## Al3 Ga2 O8 (C2/m), (100) surface, 4.5 Å thick film
r²SCAN results
vacuum work function: 6.63 eV

## Ga1 In1 La1 Y1 (F$\bar{4}$3m), (110) surface, 10.5 Å thick film
r2SCAN+SOC results
vacuum work function: 3.20 eV

## Ba2 Cu1 P1 Pd6 (R$\bar{3}$m), (11$\bar{2}$0) surface, 6.8 Å thick film
HSEsol results
vacuum work function: 3.27 eV

## Hf2Al (I4/mcm), (100) surface, 13.5 Å film
HSE06 results
vacuum work function: 3.21 eV

## Bi1 Co1 Cu1 Sn1 (P3m1), (11$\bar{2}$0) surface, 4.1 Å thick film
HSE06 results
vacuum work function: 4.36 eV

## W5Mo (P4/mmm), (110) surface, 8.9 Å film
r2SCAN+SOC results
vacuum work function: 4.91 eV

## La3Ni7Cu2 (C2/m), (100) surface, 8.2 Å film
PBEsol results
vacuum work function: 3.52 eV

## Nb5Al3 (I4/mcm), (101) surface, 9.1 Å film
r²SCAN results
vacuum work function: 4.13 eV

## rhodium(III) oxide(II), (010) surface, 10.3 Å thick film
vdW-DF2 results
vacuum work function: 5.73 eV

## Ga2 Pd6 Sc1 (C2/m), (110) surface, 7.7 Å thick film
r²SCAN results
vacuum work function: 4.58 eV

## Ge2 Nb1 Ti2 (P4/mbm), (100) surface, 10.2 Å thick film
LDA results
vacuum work function: 4.38 eV

## Pt2PdSi4 (R-3m), (11-20) surface, 9.6 Å film
GAM results
vacuum work function: 4.66 eV